compound, space group, case, functional, result
monoclinic Tl2ZrCl4IBr, Cm, +4.5% biaxial strain in the (001) plane, vdW-DF3-opt1, volume 31.2 Å³ per atom
hexagonal SrAg5, P6/mmm, -3% biaxial strain in the (11-20) plane, HSE, calculated band gap 0.00 eV
tetragonal VRhZn, P4/nmm, -2% biaxial strain in the (001) plane, HSE, calculated band gap 0.00 eV
WMoRu, P4/nmm, -, HSE, volume 15.2 Å³ per atom